According to r²SCAN, AgAs$_3$S$_5$ (space group C2/m, #12) has an average partial charge on silver by Bader partitioning of 0.48 e, an average partial charge on arsenic by Bader partitioning of 0.90 e and an average partial charge on sulfur by Bader partitioning of -0.63 e.

According to r²SCAN+rVV10, Bi4GeS7 (space group Cm) has an average partial charge on bismuth by Bader partitioning of 1.36 e, an average partial charge on germanium by Bader partitioning of 0.94 e and an average partial charge on sulfur by Bader partitioning of -0.91 e.

According to r²SCAN+U, SrMnF4 (space group I41/a) has an average partial charge on strontium by Bader partitioning of 1.73 e, an average partial charge on manganese by Bader partitioning of 1.64 e and an average partial charge on fluorine by Bader partitioning of -0.84 e.

At the r²SCAN+rVV10 level, LaIrSb$_2$ (space group Cmmm, #65) shows an average partial charge on lanthanum by Bader partitioning of 1.55 e, an average partial charge on iridium by Bader partitioning of -1.13 e and an average partial charge on antimony by Bader partitioning of -0.21 e.

At the r²SCAN+rVV10 level, C$_{14}$H$_{10}$N$_2$O$_2$ (space group P$\bar{1}$, #2) shows an average partial charge on carbon by Bader partitioning of 0.29 e, an average partial charge on hydrogen by Bader partitioning of 0.08 e, an average partial charge on oxygen by Bader partitioning of -1.19 e and an average partial charge on nitrogen by Bader partitioning of -1.28 e.

At the r²SCAN level, rubidium gadolinium bis(molybdate) (space group P$\bar{3}$m1, #164) shows an average partial charge on rubidium by Bader partitioning of 0.90 e, an average partial charge on gadolinium by Bader partitioning of 2.28 e, an average partial charge on molybdenum by Bader partitioning of 2.73 e and an average partial charge on oxygen by Bader partitioning of -1.08 e.

At the r²SCAN level, Ag$_2$BiTeO$_6$ (space group R$\bar{3}$, #148) shows an average partial charge on silver by Bader partitioning of 0.76 e, an average partial charge on bismuth by Bader partitioning of 2.19 e, an average partial charge on tellurium by Bader partitioning of 3.37 e and an average partial charge on oxygen by Bader partitioning of -1.18 e.

According to r²SCAN, Sr$_3$Au$_4$Si$_4$ (space group Immm, #71) has an average partial charge on strontium by Bader partitioning of 1.43 e, an average partial charge on gold by Bader partitioning of -1.08 e and an average partial charge on silicon by Bader partitioning of 0.01 e.

At the r²SCAN level, CaBO2(OH) (space group P21) shows an average partial charge on calcium by Bader partitioning of 1.64 e, an average partial charge on hydrogen by Bader partitioning of 0.62 e, an average partial charge on boron by Bader partitioning of 2.41 e and an average partial charge on oxygen by Bader partitioning of -1.56 e.

At the r²SCAN+U level, Ra$_2$MnB$_6$O$_{12}$ (space group R$\bar{3}$, #148) shows an average partial charge on radium by Bader partitioning of 1.72 e, an average partial charge on manganese by Bader partitioning of 1.60 e, an average partial charge on boron by Bader partitioning of 2.41 e and an average partial charge on oxygen by Bader partitioning of -1.62 e.

According to r²SCAN, PtSn$_2$ (space group P2$_1$/c, #14) has an average partial charge on platinum by Bader partitioning of -1.17 e and an average partial charge on tin by Bader partitioning of 0.59 e.

According to r²SCAN, Sr$_3$Rh$_3$Cu$_8$ (space group Immm, #71) has an average partial charge on strontium by Bader partitioning of 1.35 e, an average partial charge on rhodium by Bader partitioning of -0.67 e and an average partial charge on copper by Bader partitioning of -0.26 e.

At the r²SCAN level, La$_4$Pt$_3$Cu (space group Pm, #6) shows an average partial charge on lanthanum by Bader partitioning of 1.42 e, an average partial charge on platinum by Bader partitioning of -1.62 e and an average partial charge on copper by Bader partitioning of -0.82 e.

At the r²SCAN level, CuMnTeS (space group R3m) shows an average partial charge on copper by Bader partitioning of 0.32 e, an average partial charge on manganese by Bader partitioning of 1.17 e, an average partial charge on tellurium by Bader partitioning of -0.37 e and an average partial charge on sulfur by Bader partitioning of -1.12 e.

According to r²SCAN, YPt5Si (space group P4/mmm) has an average partial charge on yttrium by Bader partitioning of 1.80 e, an average partial charge on platinum by Bader partitioning of -0.67 e and an average partial charge on silicon by Bader partitioning of 1.54 e.

At the r²SCAN level, Hf$_3$Nb$_3$Sn$_2$ (space group R32, #155) shows an average partial charge on hafnium by Bader partitioning of 0.88 e, an average partial charge on niobium by Bader partitioning of -0.01 e and an average partial charge on tin by Bader partitioning of -1.31 e.

According to r²SCAN+rVV10, C$_{17}$H$_{11}$N$_3$O$_3$ (space group P2$_1$, #4) has an average partial charge on carbon by Bader partitioning of 0.25 e, an average partial charge on hydrogen by Bader partitioning of 0.14 e, an average partial charge on oxygen by Bader partitioning of -1.18 e and an average partial charge on nitrogen by Bader partitioning of -0.76 e.

According to r²SCAN, BaSr$_3$Zr$_4$O$_{12}$ (space group Pm, #6) has an average partial charge on barium by Bader partitioning of 1.55 e, an average partial charge on strontium by Bader partitioning of 1.62 e, an average partial charge on zirconium by Bader partitioning of 2.65 e and an average partial charge on oxygen by Bader partitioning of -1.42 e.

According to r²SCAN, Sr$_2$MgZn$_2$Sn$_2$(PO$_4$)$_4$ (space group P1, #1) has an average partial charge on strontium by Bader partitioning of 1.70 e, an average partial charge on magnesium by Bader partitioning of 1.77 e, an average partial charge on zinc by Bader partitioning of 0.77 e, an average partial charge on tin by Bader partitioning of 1.42 e, an average partial charge on phosphorus by Bader partitioning of 3.87 e and an average partial charge on oxygen by Bader partitioning of -1.56 e.

According to r²SCAN, Rh$_2$ZnAl (space group Pmma, #51) has an average partial charge on rhodium by Bader partitioning of -1.27 e, an average partial charge on zinc by Bader partitioning of 0.46 e and an average partial charge on aluminum by Bader partitioning of 2.09 e.

According to r²SCAN+rVV10, C$_5$H$_9$N$_2$O$_8$Tm (space group C222$_1$, #20) has an average partial charge on nitrogen by Bader partitioning of -1.35 e, an average partial charge on hydrogen by Bader partitioning of 0.28 e, an average partial charge on thulium by Bader partitioning of 2.34 e, an average partial charge on carbon by Bader partitioning of 1.64 e and an average partial charge on oxygen by Bader partitioning of -1.29 e.

At the r²SCAN+rVV10 level, Rb3Ca2Br3Cl4 (space group Immm) shows an average partial charge on rubidium by Bader partitioning of 0.89 e, an average partial charge on calcium by Bader partitioning of 1.56 e, an average partial charge on bromine by Bader partitioning of -0.81 e and an average partial charge on chlorine by Bader partitioning of -0.84 e.

According to r²SCAN+rVV10, CsK3Tl2Cl6 (space group C2/m) has an average partial charge on cesium by Bader partitioning of 0.84 e, an average partial charge on potassium by Bader partitioning of 0.85 e, an average partial charge on thallium by Bader partitioning of 0.73 e and an average partial charge on chlorine by Bader partitioning of -0.81 e.

According to r²SCAN, Sc$_3$GaAl$_3$ (space group Imm2, #44) has an average partial charge on scandium by Bader partitioning of 1.30 e, an average partial charge on gallium by Bader partitioning of -1.92 e and an average partial charge on aluminum by Bader partitioning of -0.66 e.